Computed values

Crystal & Space group & System & Method & Remark & Result \\
\hline
bare Al(111) slab & - & surface Al atom (bonded to 8 Al, and to Co of the adsorbate; 0.2 Å above the adsorbate-free surface's top heavy atom) beside the adsorbed product of the step CoCp2 → Co(C5H5)* + C5H5*, adsorption density 0.91 nm⁻² & r2SCAN ΔSCF on r2SCAN+rVV10 geometries & its lab check passed, but had no case like this; the product may have lower forms & core-level Al 2p3/2 binding energy (from the Fermi level, calibrated to one measured line) 72.83 eV; core-level Al 2p3/2 binding-energy shift (relative to the substrate's own line) 0.18 eV; initial-state part of the Al 2p3/2 shift (relative to the substrate's own line) 0.27 eV; final-state (screening) part of the Al 2p3/2 shift (relative to the substrate's own line) -0.09 eV \\
gas-phase ligand-exchange reaction Sn(CH3)4 + SiCl(CH3)3 → Sn(CH3)3Cl + Si(CH3)4 & - & - & PBE0-D3(BJ)//ωB97X-D3(BJ) & not checked against measurements & reaction enthalpy at 298 K -17.5 kJ/mol \\
cubic NZr & Fm-3m, no. 225 & free-standing 1.78 nm thick (110) film, 11-atomic-layer film with current flowing along [1-10] at 300 K & r2SCAN & not checked against measurements; magnetic here, unlike the bulk, perhaps spuriously & ballistic conductance per width (Fermi level shifted by -0.2 eV) 17.5 G₀/nm; ballistic conductance per width (Fermi level shifted by -0.1 eV) 18.0 G₀/nm; ballistic conductance per width (Fermi level shifted by +0.1 eV) 19.5 G₀/nm; ballistic conductance per width (Fermi level shifted by +0.2 eV) 18.6 G₀/nm \\
N adatom on Al/Co-terminated CoAl(110) pre-dosed with AlCl at 6.6 nm⁻² & - & simulation cell of 0.91 nm² in the surface plane & optB88-vdW//rev-vdW-DF2 & the same calculation in rev-vdW-DF2 missed its lab check on clean surfaces & formation energy (against NH3(g) and H2(g)) 0.47 eV; change in adsorption energy from the clean surface (positive if weaker) 0.45 eV \\
amorphous In-Ga oxide (In:Ga = 2:1) & - & O atom (of a hydroxyl; neighbours Ga at 1.98 Å (which has 5 O), In at 2.11 Å (6 O), In at 2.22 Å (6 O); H at 1.004 and 2.26 Å; 1.0 Å from the defect) at two interstitial H from a split H2 (charge 0; as one H on metal and a hydroxyl; the metals nearest to either H are In at 1.7 Å, Ga at 2.5 Å, In at 2.7 Å, In at 2.8 Å and In at 3.0 Å) & r2SCAN ΔSCF & a learned potential made the glass & core-level O 1s binding-energy shift (relative to its element's mean in the defect-free film) 1.83 eV \\
bare tantalum (110) substrate & - & band of the bend of CH bonded to two C and Ru (the 6th highest in wavenumber of 6 such; 3 modes per cell) at the reacting site after the step RuCp2 → Ru(C5H5)* + C5H5*, lateral cell size 1.2 nm² & r2SCAN+rVV10 & such values missed their lab check in r2SCAN+rVV10; the product may have lower forms & harmonic wavenumber of the band's lowest mode 780 cm-1; harmonic wavenumber of the band's highest mode 794 cm-1 \\
C_O with added H near the a-Al2O3/a-InGa3Zn2O8 interface & - & z = 1.0 Å into amorphous InGa3Zn2O8, with z = 0 at interface 1 & TASK & one site in one model; a metastable level in HSE06; the passivant doesn't stay bonded at the defect; includes a wider rearrangement of the stack; the same calculation in HSE06 missed its lab check & transition level above valence band of amorphous InGa3Zn2O8 (+1/0) 1.17 eV \\
one Co adatom on the Ir(111) surface biaxially compressed by 1.5% & - & - & r2SCAN+rVV10 & - & distance to the nearest Ir atom (at the easiest hop's saddle) 2.39 Å; height above the clean surface's outermost atom (at the easiest hop's saddle) 1.97 Å; Bader charge (at the easiest hop's saddle) 0.50 e; magnitude of its Hirshfeld spin moment (at the easiest hop's saddle) 2.24 μB \\
tetragonal O2Sn & P42/mnm, no. 136 & cleavage on the (101) plane, rutile structure, cleaved between atomic layers 1.03 Å apart, both surfaces O-terminated & r2SCAN & - & density of broken bonds 14.6 per nm²; longitudinal elastic stiffness along the plane's normal 381 GPa \\
orthorhombic Si2Zr & Cmcm, no. 63 & dissolved Be, chemical potentials bounded by the elemental phases or spontaneous vacancy formation, competing compounds not considered & PBEsol on r2SCAN geometries & not checked against measurements & equilibrium activation energy of diffusion as an interstitial, from its most stable site (Zr-rich) 4.07 eV; equilibrium activation energy of diffusion as an interstitial, from its most stable site (Si-rich) 2.93 eV \\
the gas-phase abstraction SiH3N(CH3)2 + F → SiH2N(CH3)2 + HF & - & - & r2SCAN-D4//ωB97X-D3(BJ) & - & reaction enthalpy at 298 K -202.6 kJ/mol \\
the reaction HCOOH* → COOH* + H* on Mo(321) precovered with 7.2 Cl per nm² & - & 1.11 nm² cell & RPBE//rev-vdW-DF2 & not checked against measurements; the layer rearranges into a higher form than its reference, and a lower one may exist & reaction energy (each species adsorbed separately) -0.68 eV \\
a-InGaZnO4 with 6.9 OH/nm² & - & reaction O-H* + Ta(NMe2)5 → O-Ta(NMe2)4* + HNMe2 (first ligand exchange), 1.16 nm² slab cell & rev-vdW-DF2//r2SCAN+rVV10 & r2SCAN+rVV10 missed its lab check on barriers; a barrierless path may exist; crowded by its periodic images; one patch of a glass that a learned potential made; the saddle may be that of another motion & activation barrier (from an intermediate) 0.30 eV; transition-state energy (relative to the separated reactants) -1.36 eV \\
In-Ga-Zn oxide (amorphous, 3:1:2 metal atomic ratio) & - & In atom (bonded to 6 O; 3.85 Å from the defect) at an O vacancy with one H 3.6 Å away (charge -1; as H on metal; the missing O was bonded to 3 In and 1 Ga; the metals nearest to the vacant site are Zn at 1.5 Å, Ga at 1.6 Å, In at 2.5 Å, Zn at 2.8 Å and Zn at 3.5 Å) & HSE06 on r2SCAN geometries & such values missed their lab check, which had only other elements; a learned potential made the glass; it may ionize in a larger cell; metals trap two of the electrons, and in HSE06 such forms are almost never as stable as charge +1 & quadrupole coupling C_Q of ¹¹⁵In -261 MHz \\
In-Ga-Zn oxide (amorphous, 1:1:4 metal atomic ratio) & - & Zn atom (with a share of the trapped electrons; neighbours O at 2.01, 2.05 and 2.08 Å; nearest metal Zn at 2.44 Å; 4.5 Å from the defect) at interstitial H (charge -1; as a hydroxyl; nearest metals Zn at 2.3 Å, Zn at 2.5 Å, Zn at 2.5 Å, Zn at 2.6 Å and Zn at 2.9 Å) & HSE06 on r2SCAN geometries & such values missed their lab check; a learned potential made the glass; metals trap two of the electrons, and in HSE06 such forms are almost never as stable as charge +1; includes a lasting rearrangement of the glass & quadrupole coupling C_Q of ⁶⁷Zn 15.8 MHz; field-gradient asymmetry η 0.58 \\
outward diffusion of C at the stepped Rh(211) surface & - & 1.4 C atoms/nm², from its most stable site up to 2.15 Å deep to that on the surface & r2SCAN+rVV10 + harmonic transition-state theory on rescaled rev-vdW-DF2 geometries and vibrations & the same calculation in rev-vdW-DF2 missed its lab check; the slab may have a lower magnetic state & log10 of the rate constant in s⁻¹ (200 °C) 4.5; log10 of the rate constant in s⁻¹ (300 °C) 6.0; log10 of the rate constant in s⁻¹ (400 °C) 7.1 \\
a-Ta2O5 (4.7 OH/nm²) & - & adsorbed product of the step O-H* + O-Hf(NEtMe)3* → (O)2Hf(NEtMe)2* + HNEtMe (earlier: Hf(NEtMe)4 binds at O-H and loses NEtMe as HNEtMe), adsorption density 0.79 nm⁻² & r2SCAN on r2SCAN+rVV10 geometries & one small patch, and a learned potential made the glass; the surface is metastable, as it has a lower form; the product may have lower forms & shift of the vacuum level by the adsorbate (relative to the adsorbate-free surface) -0.24 eV \\
WBr5 + 5/8 Si2H6 → W + 5/4 SiBr4 + 15/8 H2 (solid W, all other species gaseous) & - & - & RPBE//rev-vdW-DF2 & this method missed its lab check, putting depositions too far uphill & electronic reaction energy -2.61 eV; reaction free energy with each gas at 1 bar (200 °C) -3.30 eV; reaction free energy with each gas at 1 bar (300 °C) -3.43 eV; reaction free energy with each gas at 1 bar (400 °C) -3.55 eV \\
a-HfO2 (6.7 OH/nm²) & - & surface Hf atom (bonded to 6 O, and to Cl of the adsorbate; 1.4 Å below the adsorbate-free surface's top heavy atom) beside intact adsorbed SiMeCl3, adsorption density 0.84 nm⁻² & HSE06 ΔSCF on r2SCAN+rVV10 geometries & its lab check passed, but had no case like this; one small patch, and a learned potential made the glass; its calibration, in a metal, may not carry over; at best metastable, as a reacted form is lower; a bond of the surface opens; less sure for a transition metal in a compound & core-level Hf 4f7/2 binding energy (from the vacuum level of the adsorbate-free surface, calibrated to one measured line) 21.26 eV \\
adsorbed SiH4 on the silicon-terminated (111) surface of NiSi2 already bearing 7.8 CO per square nanometer & - & simulation cell of 1.15 nm² in the surface plane & r2SCAN+rVV10//rev-vdW-DF2 & the same calculation in rev-vdW-DF2 missed its lab check on clean surfaces; the surface itself rearranges; the layer rearranges into a lower form than its reference; an adsorbed state may be short-lived; the layer has a lower arrangement that the search missed; the layer is metastable & adsorption energy (negative if bound) -0.37 eV; change in adsorption energy from the clean surface (positive if weaker) -0.17 eV \\
cubic CNb & Fm-3m, no. 225 & vacancy-mediated migration of Bi, occupying the C lattice site, associated with a missing C atom & RPBE on r2SCAN geometries & not checked against measurements; the ideal crystal is unstable in this method & solute-vacancy binding energy (positive if they attract) 0.00 eV \\
a-Ga-Zn-O (cation ratio Ga:Zn = 1:1) & - & Zn atom (bonded to 4 O at 1.91 to 2.13 Å), no defects, quench #6 & LAK on r2SCAN geometries & such values missed their lab check; a learned potential made the glass; the sign means little, as η is near 1 & quadrupole coupling C_Q of ⁶⁷Zn 27.4 MHz \\
wurtzite OZn & P63mc, no. 186 & N_O–H_i center, M_tot = 1 μ_B at q = +3, M_tot = 0 μ_B at q = +2 & DD-r2SCAN & one charge is never the lowest (negative U); the pair isn't bound at some charges; such values missed their lab check & vertical emission energy if radiative (electron capture at charge +3) 1.20 eV; vertical photoionization energy (hole release from charge +3) 2.15 eV \\
3C-CSi & F-43m, no. 216 & Fe_Si, 3C, charge +1, S = 1/2, approx. D_2d symmetry & r2SCAN on HSE06 geometries & the ground state is unsure; may be spin-contaminated & net spin on all the C atoms -0.28 electrons; net spin on all the Fe atoms 1.21 electrons; net spin on all the Si atoms 0.08 electrons \\
the gas-phase dissociative ionization e⁻ + NbF5(SMe2) → NbF4(SMe2) + F⁺ + 2 e⁻ & - & - & r2SCAN-D4//ωB97X-D3(BJ) & not checked against measurements & thermochemical threshold energy at 0 K 23.14 eV \\
aqueous Zr(OH)3-OZr(OH)3 + HF reaction (Zr–O cleavage, ZrO2 cluster model) & - & 6 additional explicit H₂O, etchant at 1 mol L⁻¹, path starting with binding of the new group at the metal center & LC-ωPBE-D3(BJ)/SMD//B3LYP-D4 & this method missed its lab check; includes the metal's uptake of water; the metal may hold too few waters; forms with a further bridge, which can be much lower, were left out & Gibbs energy of the reactant complex relative to the separated reactants (25 °C) -105.2 kJ/mol; Gibbs energy of the first transition state relative to the separated reactants (Zr-F forms, 25 °C) -71.6 kJ/mol; Gibbs energy of the first intermediate relative to the separated reactants (with the bond whole and a new group other than water on the metal, 25 °C) -128.7 kJ/mol; Gibbs energy of the second transition state relative to the separated reactants (2 H transfers, 25 °C) -105.8 kJ/mol; Gibbs energy of the second intermediate relative to the separated reactants (with the bond whole and a new group other than water on the metal, 25 °C) -134.1 kJ/mol; Gibbs energy of the third transition state relative to the separated reactants (2 H transfers, 25 °C) -91.2 kJ/mol \\
tetragonal MoSi2 & I4/mmm, no. 139 & Pd_Mo & r2SCAN & - & Bader charge of Pd -0.63 e; magnetic moment of Pd 0 μB; relaxation volume 2.2 Å³; shortest Pd-Si distance 2.64 Å; shortest Pd-Mo distance 3.22 Å \\
(2×1)-reconstructed Ge(100) surface with one Ge–OH and one Ge–H per dimer, all Ge–OH on the same side of the row & - & surface Ge atom (bonded to 2 Ge, and to 2 O of the adsorbate; 1.6 Å below the adsorbate-free surface's top heavy atom) beside reacted RuO4 (turned into HO4Ru (with H from the slab, on Ge)), adsorption density 0.78 nm⁻² & PBEsol ΔSCF on r2SCAN+rVV10 geometries & its lab check passed, but had no case like this; a 3p hole stands in for the 3d one; other products may be lower & core-level Ge 3d5/2 binding energy (from the vacuum level of the adsorbate-free surface, calibrated to one measured line) 34.68 eV; core-level Ge 3d5/2 binding-energy shift (relative to the substrate's own line) 0.81 eV \\
the aqueous reaction HF + SiF2(OH)(GeH3) → SiF3(OH) + GeH4 & - & undissociated molecules at 1 mol/L in pure water, no explicit solvent & DLPNO-CCSD(T)/CBS//B3LYP-D4 plus ωB97M-V/SMD solvation & checked against only a few measurements; the continuum hydrates HF too weakly & Gibbs energy of reaction at 25 °C -130.4 kJ/mol \\
the gas-phase dissociative electron attachment e⁻ + PMe2Ph → PMe2 + Ph⁻ & - & - & CCSD(T)//ωB97X-D3(BJ) & not checked against measurements & thermochemical threshold energy at 0 K 2.50 eV \\
bare Co(0001) slab & - & C atom (bonded to H, 2 C and Ru; one of 5 alike) of intact adsorbed RuCp2, adsorption density 1.19 nm⁻² & PBEsol ΔSCF on r2SCAN+rVV10 geometries & its lab check passed, but had no case like this; partly dissociated, with a bond stretched by over 18%; at best metastable, as a reacted form is lower & core-level C 1s binding energy (from the Fermi level, calibrated to one measured line) 284.74 eV \\
CO adsorbed on (110)-oriented, Al/Rh-terminated RhAl after prior adsorption of 4.0 Cl atoms per nm² & - & simulation cell of 1.01 nm² in the surface plane & rev-vdW-DF2 & - & net Bader charge on the adsorbate -0.16 e; work function change on adsorption 0.27 eV; highest harmonic wavenumber of the adsorbate 2005 cm-1 \\